Calculated properties

| Compound | Case | Method | Remark | Result |
|---|---|---|---|---|
| bare Al(111) slab | C atom (in C2H4; bonded to 2 H and C, and to Al of the surface; one of 2 alike) of the adsorbed product of the step Et* → CH2=CH2* + H* (earlier: Et is adsorbed alone), surface coverage 0.91 nm⁻² | PBEsol ΔSCF on r²SCAN+rVV10 geometries | its lab check passed, but had no case like this; the product may have lower forms | C 1s core-level binding energy (CLBE, Fermi-level reference, aligned to one measured peak) 283.29 eV |
| α-quartz SiO2(0001) with Si–O–Si bridges closing the surface and no hydroxyls | C atom (bonded to H, O and 2 C) of intact adsorbed AlMe2(OiPr), surface coverage 0.70 nm⁻² | HSE06 ΔSCF on r²SCAN+rVV10 geometries | its lab check passed, but had no case like this | C 1s binding energy (referenced to the vacuum level of the adsorbate-free surface, calibrated to one measured line) 292.32 eV |
| hydroxylated (001) face of anatase-phase TiO2 bearing 4.7 terminal OH groups per square nanometer | C atom (in C4H10AlO; bonded to H, O and 2 C) of the adsorbed product of the step O-H* + AlMe2(OiPr) → O-AlMe(OiPr)* + CH4, surface coverage 0.78 nm⁻² | r²SCAN ΔSCF on r²SCAN+rVV10 geometries | its lab check passed, but had no case like this; the real surface's full reconstruction is left out; the product may have lower forms | C 1s binding energy (referenced to the vacuum level of the adsorbate-free surface, calibrated to one measured line) 291.66 eV |
| bare Ru(0001) slab | C atom (bonded to O and Co, and to 3 Ru of the surface) of intact adsorbed Co(CO)3(NO), surface coverage 0.99 nm⁻² | PBEsol ΔSCF on r²SCAN+rVV10 geometries | its lab check passed, but had no case like this; partly dissociated, with a bond stretched by over 18% | C 1s core-level binding energy (CLBE, Fermi-level reference, aligned to one measured peak) 285.64 eV |
| bare TiN(100) surface | C atom (in C11H10Co2O5; bonded to O and 2 Co) of the adsorbed product of the step CCTBA → CO* + C11H10Co2O5* (CCTBA dissociates at its Co-C bond), surface coverage 0.86 nm⁻² | r²SCAN ΔSCF on r²SCAN+rVV10 geometries | its lab check passed, but had no case like this; the product may have lower forms | C 1s core-level binding energy (CLBE, Fermi-level reference, aligned to one measured peak) 286.01 eV |
| Ir(111) surface with a 1/4 ML (2×2) oxygen overlayer in fcc hollow sites | C atom (bonded to H and C, and to O of the surface) of intact adsorbed C2H2, surface coverage 0.98 nm⁻² | r²SCAN ΔSCF on r²SCAN+rVV10 geometries | a bond of the surface opens | C 1s core-level binding energy (CLBE, Fermi-level reference, aligned to one measured peak) 285.08 eV |
| chlorinated α-Al2O3(0001) surface holding 5.1 bridging OH and 5.1 terminal Cl per nm² | C atom (in C4H13N2Si; bonded to 3 H and N; C-N 1.50 Å; one of 2 alike) of the adsorbed product of the step O-H* + SiH(NMe2)3 → O-SiH(NMe2)2* + HNMe2, surface coverage 0.73 nm⁻² | HSE06 ΔSCF on r²SCAN+rVV10 geometries | its lab check passed, but had no case like this; the product may have lower forms | C 1s binding energy (referenced to the vacuum level of the adsorbate-free surface, calibrated to one measured line) 292.56 eV |
| hydroxylated monoclinic HfO2(-111), with 2.3 terminal OH and 2.3 bridging OH per nm² | C atom (in C8H18HfO2; bonded to O and 3 C; one of 2 alike) of the adsorbed product of the step O-H* + O-Hf(OtBu)3* → (O)2Hf(OtBu)2* + tBuOH (earlier: Hf(OtBu)4 binds at O-H and loses OtBu as tBuOH), coverage 0.76 per nm² | PBEsol ΔSCF on r²SCAN+rVV10 geometries | its lab check passed, but had no case like this; the product may have lower forms | C 1s binding energy (referenced to the vacuum level of the adsorbate-free surface, calibrated to one measured line) 291.38 eV |
| clean diamond C(100)(2×1), symmetric-dimer reconstruction | C atom (in C2H5S; bonded to 3 H and C) of reacted EtSH (split into C2H5S (on C) and H (on C)), surface coverage 0.99 nm⁻² | r²SCAN ΔSCF on r²SCAN+rVV10 geometries | its lab check passed, but had no case like this; other products may be lower | C 1s binding energy (referenced to the vacuum level of the adsorbate-free surface, calibrated to one measured line) 290.34 eV; C 1s core-level shift with respect to the substrate line -0.61 eV; C 1s BE shift from the substrate line (initial-state part only) -1.94 eV; final-state component of the C 1s CLS (referenced to the substrate line) 1.33 eV |
| (0001)-oriented hexagonal La2O3 with a hydroxylated surface carrying 10.0 OH sites per nm² | C atom (in C7H12HfNO; bonded to H, 2 C and Hf; one of 5 alike) of the adsorbed product of the step O-Hf(C5H5)(NMe2)2* + H2O → O-Hf(C5H5)(NMe2)(OH)* + HNMe2 (earlier: HfCp(NMe2)3 binds at O-H and loses NMe2 as HNMe2), surface coverage 0.83 nm⁻² | HSE06 ΔSCF on r²SCAN+rVV10 geometries | its lab check passed, but had no case like this; one of several forms of this termination; the surface is metastable, as it has a lower form; the product may have lower forms; a little less sure, as it converged slowly | C 1s binding energy (referenced to the vacuum level of the adsorbate-free surface, calibrated to one measured line) 288.47 eV |
| bare MgO(100) surface | C atom (in C5HF6O2; bonded to O and 2 C; one of 2 alike) of reacted hexafluoroacetylacetone (enol) (split into C5HF6O2 (on Mg) and H (on O)), surface coverage 0.71 nm⁻² | r²SCAN ΔSCF on r²SCAN+rVV10 geometries | its lab check passed, but had no case like this; other products may be lower; less sure, as electrons probably drifted into a level that the hole pulls down | C 1s binding energy (referenced to the vacuum level of the adsorbate-free surface, calibrated to one measured line) 292.23 eV |
| amorphous InGaZnO4 with a surface OH density of 6.9 nm⁻² | C atom (bonded to 2 H, N and C) of intact adsorbed (3-dimethylaminopropyl)dimethylindium, surface coverage 0.86 nm⁻² | r²SCAN ΔSCF on r²SCAN+rVV10 geometries | its lab check passed, but had no case like this; one small patch, and a learned potential made the glass; the surface is metastable, as it has a lower form; partly dissociated, with a bond stretched by over 18%; a bond of the surface opens | C 1s binding energy (referenced to the vacuum level of the adsorbate-free surface, calibrated to one measured line) 290.34 eV |
| hydroxyl-covered monoclinic ZrO2(-111) with a bridging OH density of 4.5 × 10¹⁴ cm⁻² | C atom (bonded to 2 H and 2 C) of intact adsorbed Si(nPr)Cl3, surface coverage 0.75 nm⁻² | HSE06 ΔSCF on r²SCAN+rVV10 geometries | its lab check passed, but had no case like this; partly dissociated, with a bond stretched by over 18%; at best metastable, as a reacted form is lower; a bond of the surface opens | C 1s binding energy (referenced to the vacuum level of the adsorbate-free surface, calibrated to one measured line) 289.24 eV |
| hydroxylated (0001) slab of wurtzite ZnO (bridging OH: 5.6 nm⁻²) | C atom (in C4H10Al; bonded to 3 H and C; 1.5 Å above the adsorbate-free surface's top heavy atom) of reacted AlEt3 (split into C4H10Al (on O) and C2H5 (on Zn)), surface coverage 0.92 nm⁻² | PBEsol ΔSCF on r²SCAN+rVV10 geometries | its lab check passed, but had no case like this; the slab has an unscreened polarization field; the slab's own field lowers the top's lines by roughly 0.2 eV against the substrate's; other products may be lower | C 1s binding energy (referenced to the vacuum level of the adsorbate-free surface, calibrated to one measured line) 288.12 eV |
| Si(100)-(2×1), with one OH and one H on each dimer, and every OH on the same side of the row | C atom (bonded to 3 H and O; one of 4 alike) of intact adsorbed Ti(OMe)4, coverage 0.85 per nm² | PBEsol ΔSCF on r²SCAN+rVV10 geometries | its lab check passed, but had no case like this; the surface is metastable, as it has a lower form; at best metastable, as a reacted form is lower | C 1s binding energy (referenced to the vacuum level of the adsorbate-free surface, calibrated to one measured line) 291.01 eV |
| bare Cu(100) slab | C atom (in C2H5Zn; bonded to 3 H and C) of the adsorbed product of the step ZnEt2 → ZnEt* + Et*, surface coverage 0.99 nm⁻² | PBEsol ΔSCF on r²SCAN+rVV10 geometries | its lab check passed, but had no case like this; the product may have lower forms | C 1s core-level binding energy (CLBE, Fermi-level reference, aligned to one measured peak) 284.38 eV |
| bare Co(0001) slab | C atom (bonded to H and 2 C, and to 2 Co of the surface) of intact adsorbed benzotriazole, surface coverage 1.19 nm⁻² | RPBE ΔSCF on r²SCAN+rVV10 geometries | its lab check passed, but had no case like this | C 1s core-level binding energy (CLBE, Fermi-level reference, aligned to one measured peak) 284.86 eV |
| bare β-Ga2O3(010) | C atom (in C4H10AlO; bonded to 3 H and Al) of reacted AlMe2(OiPr) (split into C4H10AlO (on Ga and O) and CH3 (on Ga)), coverage 0.73 per nm² | r²SCAN ΔSCF on r²SCAN+rVV10 geometries | its lab check passed, but had no case like this; the surface is metastable, as it has a lower form; other products may be lower | C 1s binding energy (referenced to the vacuum level of the adsorbate-free surface, calibrated to one measured line) 288.69 eV |
| β-Si3N4(0001) with 6.0 NH2 and 6.0 NH per nm² | C atom (in a molecule with no bond to the surface; bonded to N and 2 C; C-N 1.35 Å, C-C 1.39 to 1.41 Å) of intact adsorbed benzotriazole, coverage 0.67 per nm² | r²SCAN ΔSCF on r²SCAN+rVV10 geometries | its lab check passed, but had no case like this | C 1s binding energy (referenced to the vacuum level of the adsorbate-free surface, calibrated to one measured line) 290.02 eV |
| Mo(110), with half a layer of O in threefold hollows (2×1) | C atom (in C9H24N3Zr; bonded to 2 H, N, C and Zr) of reacted Zr(NEtMe)4 (split into C9H24N3Zr (on Mo and O) and C3H8N (on Mo)), coverage 0.55 per nm² | RPBE ΔSCF on r²SCAN+rVV10 geometries | its lab check passed, but had no case like this; other products may be lower | C 1s core-level binding energy (CLBE, Fermi-level reference, aligned to one measured peak) 285.93 eV |
| bare bixbyite In2O3(111) | C atom (bonded to 3 H and C) of intact adsorbed EtOH, coverage 0.56 per nm² | PBEsol ΔSCF on r²SCAN+rVV10 geometries | - | C 1s binding energy (referenced to the vacuum level of the adsorbate-free surface, calibrated to one measured line) 290.47 eV |
| 4H-SiC slab with a bare (11-20) face | surface C atom (bonded to 3 Si, and to C of the adsorbate; 0.1 Å above the adsorbate-free surface's top heavy atom) beside intact adsorbed aniline, surface coverage 0.93 nm⁻² | PBEsol ΔSCF on r²SCAN+rVV10 geometries | - | C 1s binding energy (referenced to the vacuum level of the adsorbate-free surface, calibrated to one measured line) 289.46 eV; C 1s core-level shift with respect to the substrate line 1.36 eV |
| bare Ta(110) slab | C atom (in C2H5; bonded to 2 H and C, and to 3 Ta of the surface) of reacted GaEt3 (split into C2H5Ga (on Ta), C2H5 (on Ta), C2H4 (on Ta) and H (on Ta)), surface coverage 0.81 nm⁻² | PBEsol ΔSCF on r²SCAN+rVV10 geometries | its lab check passed, but had no case like this; other products may be lower | C 1s core-level binding energy (CLBE, Fermi-level reference, aligned to one measured peak) 284.82 eV |
| zinc-blende ZnS(110) with as many H2S as top-layer Zn, one in three dissociated to SH and H | C atom (in C5H16NSi, which has no bond to the surface; bonded to 3 H and N; one of 2 alike) of reacted SiMe3(NMe2) (turned into C5H16NSi (with H from the slab, with no bond to the surface)), surface coverage 0.82 nm⁻² | HSE06 ΔSCF on r²SCAN+rVV10 geometries | its lab check passed, but had no case like this; the surface is metastable, as it has a lower form; other products may be lower | C 1s binding energy (referenced to the vacuum level of the adsorbate-free surface, calibrated to one measured line) 291.78 eV |